## AgCdAlTe3 (space group Cm), -0.8% biaxial strain in the (001) plane
MS0 results
computed smallest direct gap: 0.804 eV

## titanium gallium selenide (Ti6Ga2Se) (space group #225)
GGA-PBEsol results
computed smallest direct gap: 0.258 eV

## NaGaTe2 (space group I4/mcm)
r²SCAN results
computed smallest direct gap: 0.696 eV

## In4Ga2Se5S (space group #156)
HSE06+D3 results
computed smallest direct gap: 1.351 eV

## Rb2K2AgAuSb2 (space group #6)
HSE results
computed smallest direct gap: 1.771 eV

## Bi6TeO12 (space group R-3)
r²SCAN results
computed smallest direct gap: 2.998 eV

## C3H3BrN2O3 (space group #11), (001) biaxial strain, ε∥ = +1%, ε⊥ = 0
HSE06+D3 results
computed smallest direct gap: 4.345 eV
energy relative to the unstrained cell: -0.192 meV/atom
mean in-plane stress, positive in tension: 0.188 GPa

## silver aluminum titanium telluride (AgAlTiTe4) (space group #82), keeping the AgAlSnTe4 lattice
HSE results
computed smallest direct gap: 1.786 eV

## magnesium mercury zinc sulfide (Mg2Hg3ZnS6) (space group #156)
HSE results
computed smallest direct gap: 1.483 eV
hole mass (harmonic mean over directions): 0.440 m_e

## C18H8N4O2 (space group #12), under uniaxial strain of +2% in the [100] direction, other dimensions fixed
r²SCAN+D3(BJ)-ATM results
computed smallest direct gap: 1.824 eV

## TiNiPb (space group F-43m), on the lattice of TiPtPb
HSE results
computed smallest direct gap: 1.304 eV
largest spin moment on one atom: 0.000 μB

## AgP3O8 (space group C2/m)
HSE results
computed smallest direct gap: 5.182 eV
median energy of the optical transitions: 14.68 eV

## CaCdOS (space group P63mc), on the lattice of CaZnOS
HSE results
computed smallest direct gap: 3.286 eV

## Al2TiO5 (space group Pnnm), +3% biaxial strain in the (010) plane, other dimensions held
MGGAC results
computed smallest direct gap: 4.458 eV

## BaLaS2Cl (space group #129)
HSE results
computed smallest direct gap: 1.112 eV

## LuGaB2O6 (space group R-3)
r²SCAN results
computed smallest direct gap: 5.831 eV

## Sc2CI2 (space group #164), (0001) biaxial strain, ε∥ = -1.5%, ε⊥ = 0
HSE06+D3 results
computed smallest direct gap: 1.880 eV
energy relative to the unstrained cell: 6.466 meV/atom
mean in-plane stress, positive in tension: -3.113 GPa

## tetragonal BaTiO3 (space group P4mm)
HSE results
computed smallest direct gap: 3.841 eV
measured: smallest direct gap 3.05 eV (298 K, optical absorption)

## GeP2O6F2 (space group #147)
HSE06+D3(BJ) results
computed smallest direct gap: 7.480 eV

## cadmium actinium oxide (CdAc2O4) (space group #139)
sX-LDA results
computed smallest direct gap: 4.199 eV

## BAlPSb (space group #115)
HSE results
remark: doubtful
computed smallest direct gap: 0.307 eV

## SnWO5 (space group C2), +3% uniaxial strain along [010]
GW (G₀W₀@HSE06) results
computed smallest direct gap: 4.624 eV

## Ag2I4BrCl (space group #6)
HSE results
computed smallest direct gap: 2.599 eV

## YAuOS (space group #67), (001)-plane biaxial strain: +1%
B3LYP results
computed smallest direct gap: 1.719 eV

## W3MoO12 (space group Pmmm), -1.6% biaxial strain in the (010) plane
HSE06@PBE results
computed smallest direct gap: 1.945 eV

## C16H4F6P2Se2 (space group P-1)
DFT-LDA results
computed smallest direct gap: 1.622 eV

## Ge3SeTe2 (space group #164)
evGW0@PBEsol results
computed smallest direct gap: 0.298 eV

## Ga3AlPAs3 (space group #156), (10-10) biaxial strain, ε∥ = +2%, ε⊥ = 0
HSE results
computed smallest direct gap: 1.498 eV

## lutetium niobium selenide (LuNbSe4) (space group #15)
r²SCAN results
remark: doubtful: the gap is so narrow that the bands may be crossed or inverted
computed smallest direct gap: 0.337 eV

## C10H10Br6IN2P (space group #12)
HSE06+D3(BJ) results
computed smallest direct gap: 1.603 eV

## molybdenum tungsten nitride (MoWN4) (space group #187)
revTPSS results
computed smallest direct gap: 0.953 eV

## silver lead gallium sulfide (AgPb2GaS4) (space group #31)
HSE results
computed smallest direct gap: 2.122 eV